{"formula": "In2Ga4NP4As", "sg": "P1", "case": "+1% biaxial strain in the (100) plane", "xc": "r2SCAN+rVV10", "E_strain [meV per atom]": 1.996, "average in-plane stress (tensile positive) [GPa]": 1.557}
{"formula": "Hf2CTe", "sg": "No. 166", "xc": "DFT-r2SCAN", "ab-plane electron-phonon resistivity at 300 K [micro-ohm cm]": 27.57, "phonon contribution to the c-axis resistivity at 300 K [micro-ohm cm]": 119.2, "dimensionless electron–phonon coupling λ_el-ph": 0.264, "mean free path l_e of conduction electrons at 300 K [nm]": 8.366}
{"formula": "Na2MnSnCl6", "sg": "R3", "xc": "PBEsol+SOC", "magnetic moment per atom [Bohr magnetons per atom]": 0.50}
{"formula": "SnRbP", "sg": "No. 160", "xc": "PET-MAD-S 1.6 (machine-learned potential)", "elastic stiffness coefficient c44 [GPa]": 25.37, "isotropic Poisson ratio (VRH)": 0.196, "speed of sound (longitudinal, polycrystalline) [km/s]": 4.023, "transverse sound velocity v_t of the polycrystalline aggregate [km/s]": 2.473, "Debye temperature from elastic wave velocities [K]": 257.4}